DFT results

Compound; Case; Functional; Remark; Result
gaseous IrO2Br⁺; cation of: bromodioxoiridium; ωB97M-V//ωB97X-D3(BJ); -; GS spin multiplicity 2
gaseous RhH(acac)(NH2); acac: acetylacetonate; ωB97M-V//ωB97X-D3(BJ); -; GS spin multiplicity 1
gaseous MoCpMe(CO)⁻; anion of: carbonyl(cyclopentadienyl)(methyl)molybdenum; ωB97M-V//ωB97X-D3(BJ); -; GS spin multiplicity 2
gaseous ReBr4⁻; anion of: rhenium tetrabromide; ωB97M-V//ωB97X-D3(BJ); -; GS spin multiplicity 5
gaseous Ir(MeCp)(C2H4)2; -; ωB97M-V//PBE0-D3(BJ); -; multiplicity of the most stable spin state 1
gaseous Ru(CO)(PH3); name: carbonyl(phosphine)ruthenium; ωB97M-V//ωB97X-D3(BJ); a ground state's spin is unsure; GS spin multiplicity 3
gaseous Ir(O2CH)2; name: bis(formato)iridium; ωB97M-V//ωB97X-D3(BJ); -; GS spin multiplicity 2
gaseous BMe(OMe)⁻; anion of: methoxo(methyl)boron; ωB97M-V//ωB97X-D3(BJ); -; GS spin multiplicity 1
gaseous CoMe⁻; anion of: methylcobalt; ωB97M-V//ωB97X-D3(BJ); a ground state's spin is unsure; GS spin multiplicity 4
gaseous Hf(SH)3⁻; rearranged, anion of: tris(sulfanyl)hafnium; ωB97M-V//ωB97X-D3(BJ); -; GS spin multiplicity 1
gaseous Cr(CO)5(OH2); -; ωB97M-V//PBE0-D3(BJ); a structure keeps a stray imaginary mode; multiplicity of the most stable spin state 1
gaseous OsMe2; name: dimethylosmium; ωB97M-V//ωB97X-D3(BJ); -; GS spin multiplicity 3
gaseous FeH(CO)3⁻; anion of: tricarbonylhydridoiron; ωB97M-V//ωB97X-D3(BJ); a ground state's spin is unsure; GS spin multiplicity 3
gaseous ReI4⁺; cation of: rhenium tetraiodide; ωB97M-V//ωB97X-D3(BJ); -; GS spin multiplicity 3
gaseous As(OMe); name: methoxoarsenic; ωB97M-V//ωB97X-D3(BJ); -; GS spin multiplicity 3
gaseous AuF; -; ωB97M-V//PBE0-D3(BJ); -; multiplicity of the most stable spin state 1
gaseous PtCl2; -; ωB97M-V//PBE0-D3(BJ); spin-orbit coupling is treated only roughly; multiplicity of the most stable spin state 3
gaseous Ta(NEtMe)2⁺; rearranged, cation of: bis(ethylmethylamido)tantalum; ωB97M-V//ωB97X-D3(BJ); a ground state's spin is unsure; GS spin multiplicity 3
gaseous Mo(SiCl3)Cl4; -; ωB97M-V//ωB97X-D3(BJ); -; GS spin multiplicity 2
gaseous Ti(OEt)2⁻; anion of: diethoxotitanium; ωB97M-V//ωB97X-D3(BJ); -; GS spin multiplicity 2
gaseous SiOI⁺; cation of: iodooxosilicon; ωB97M-V//ωB97X-D3(BJ); -; GS spin multiplicity 1
gaseous RuMeF3; name: trifluoro(methyl)ruthenium; ωB97M-V//ωB97X-D3(BJ); a ground state's spin is unsure; GS spin multiplicity 3
gaseous GaMe2(PH3)⁻; anion of: dimethyl(phosphine)gallium; ωB97M-V//ωB97X-D3(BJ); -; GS spin multiplicity 1
gaseous ReCl2; name: rhenium dichloride; ωB97M-V//ωB97X-D3(BJ); -; GS spin multiplicity 6